Sc2Ge2Se2S3 [P3m1, trigonal], (0001) biaxial strain, ε = +0.5% | DFT-PBEsol (remark: doubtful: it includes the strain energy of another functional's geometry) | energy relative to the unstrained cell: 4.177 meV/atom
ordered SnS0.5Se0.5 [Pmn2_1, orthorhombic], (010) biaxial strain, ε = +1% | rev-vdW-DF2 | energy relative to the unstrained cell: 1.098 meV/atom | mean in-plane stress, positive in tension: 0.795 GPa
GaAlN2 [P3m1], -1% uniaxial strain along [1-100] | DFT-PBEsol | energy relative to the unstrained cell: 1.069 meV/atom | uniaxial stress, positive in tension: -3.034 GPa
CoZnO2 [P3m1, trigonal], (0001) biaxial strain, ε = +2.4% | PET-OMat-S (machine-learned potential) | energy relative to the unstrained cell: 8.691 meV/atom | mean in-plane stress, positive in tension: 4.376 GPa
SrAgSF [P4/nmm], -2.4% uniaxial strain along [001] | PET-OMAD-S (machine-learned potential) | energy relative to the unstrained cell: 1.562 meV/atom | uniaxial stress, positive in tension: -1.152 GPa
In5GaNAs5 [Cm, monoclinic], +1.5% axial strain in the [001] direction | DFT-PBEsol | energy relative to the unstrained cell: 0.966 meV/atom | uniaxial stress, positive in tension: 0.881 GPa
413 MAX phase Ti4AlN3, (0001) biaxial strain, ε = +1.6% | DFT-PBEsol | energy relative to the unstrained cell: 7.961 meV/atom | mean in-plane stress, positive in tension: 7.220 GPa
ordered WS1.5Se0.5 [Cm, monoclinic], (100) biaxial strain, ε = -1% | GFN1-xTB (tight binding) | energy relative to the unstrained cell: 2.517 meV/atom | mean in-plane stress, positive in tension: -2.387 GPa
ordered W0.25Mo0.75S1.25Se0.75 [Pm, monoclinic], +2.25% shear, axes [010] and [001] | GFN1-xTB (tight binding) (remark: doubtful: it relaxed to a cell whose proportions differ from the given one's by over 8%) | energy relative to the unstrained cell: 0.296 meV/atom | shear stress: 0.217 GPa
ordered Zr0.5Ti0.5Si [Pmn2_1, orthorhombic], (001) biaxial strain, ε = +1% | MACE-MPA-0 (machine-learned potential) | energy relative to the unstrained cell: 3.230 meV/atom | mean in-plane stress, positive in tension: 3.140 GPa
cadmium iodide (CdI2), ultrathin sheet, +1% equibiaxial in-plane strain | vdW-DF2 | energy relative to the unstrained cell: 1.098 meV/atom | mean in-plane stress, positive in tension: 0.290 N/m
Fe3Co3Ni4 [P4mm], -1% uniaxial strain along [001] | MEAM (force field) | energy relative to the unstrained cell: 0.766 meV/atom | uniaxial stress, positive in tension: -2.153 GPa
FeCo2Ni4Au [Pmm2], -1% biaxial strain in the (100) plane | EAM (force field) | energy relative to the unstrained cell: 1.175 meV/atom | mean in-plane stress, positive in tension: -1.668 GPa
TiGeO4 [Cmmm, orthorhombic], (100) biaxial strain, ε = +1% | PW91 | energy relative to the unstrained cell: 3.115 meV/atom | mean in-plane stress, positive in tension: 5.278 GPa
ordered Hf0.5Zr0.5Ta0.5Nb0.5O4 [Cmm2, orthorhombic], +3% axial strain in the [100] direction | DFT-r2SCAN | energy relative to the unstrained cell: 12.28 meV/atom | uniaxial stress, positive in tension: 10.80 GPa
Sr2MgB2O6 [C2/m, monoclinic], (010) biaxial strain, ε = +0.75% | DFT-PBE | energy relative to the unstrained cell: 0.584 meV/atom | mean in-plane stress, positive in tension: 1.375 GPa